DFT results

With harmonic transition-state theory on rev-vdW-DF2, we obtain for N2_ad → 2 N_ad on Ru(10-15) (remark: this method missed its lab check on barriers) a log10 k_fwd (s⁻¹) at 200 °C of 7.3, a log10 k_fwd (s⁻¹) at 300 °C of 8.3, a log10 k_fwd (s⁻¹) at 400 °C of 9.0, a common logarithm of the rate constant of the back reaction in s⁻¹ per site, at 300 °C and unit coverages of -2.5 and a log10 of the probability of reaction per surface impingement from the gas at 300 °C of -0.1.
With harmonic transition-state theory on RPBE//rev-vdW-DF2, we obtain for the reaction Mo(N(CH3)2)* + O* → Mo(CH3NCH2)* + OH* on Mo(111) a log10 of the forward rate constant in site⁻¹ s⁻¹ at 200 °C and unit coverages of 3.0, a log10 of the forward rate constant in site⁻¹ s⁻¹ at 300 °C and unit coverages of 4.7, a log10 of the forward rate constant in site⁻¹ s⁻¹ at 400 °C and unit coverages of 5.9 and a common logarithm of the rate constant of the back reaction in s⁻¹ per site, at 300 °C and unit coverages of 9.4.